cubic NaCl (110)/SiC (110) (F-43m) stack, fit 2 by r2SCAN+rVV10 => interfacial work of separation 0.689 J/m², closest atomic contact across the interface 2.35 Å, potential step due to the interface dipole -2.08 eV
Os (0001)/rock salt-type NbN (001) interface by r2SCAN+rVV10 => interfacial work of separation 3.54 J/m², work of adhesion Wad (at most 2γ_metal) 3.54 J/m², Young's contact angle 91.6 deg, metal–substrate distance 2.27 Å
rhombohedral La2GeI2 (0001)/tetragonal BaS3 (101) stack by r2SCAN+rVV10 => interfacial work of separation 0.215 J/m², closest atomic contact across the interface 3.43 Å, potential step due to the interface dipole 0.115 eV
face-centered cubic Al (100)/monoclinic Al2O3 (100) stack by r2SCAN+rVV10 (remark: this method failed a lab check: work of separation) => interfacial work of separation 0.347 J/m²
bcc Cs (111)/L12 Ni3Si (111) stack by r2SCAN+rVV10 => interfacial work of separation 1.39 J/m², closest atomic contact across the interface 3.17 Å, Φ(Cs) − Φ(Ni3Si) -3.14 eV
Pnma SrZrO3(001) on F-43m BeTe(110) by r2SCAN+rVV10 => interfacial work of separation 1.62 J/m², closest atomic contact across the interface 1.53 Å, potential step due to the interface dipole -1.53 eV
hexagonal PbI2 (0001) [4H polytype]/rhombohedral RbLuS2 (10-14) stack, fit 2 by r2SCAN+rVV10 => interfacial work of separation 0.230 J/m², closest atomic contact across the interface 3.55 Å, potential step due to the interface dipole 0.0559 eV
cubic SrF2 (111)/trigonal SnS2 (0001) stack by r2SCAN+rVV10 => interfacial work of separation 0.229 J/m², closest atomic contact across the interface 2.98 Å, potential step due to the interface dipole -0.0476 eV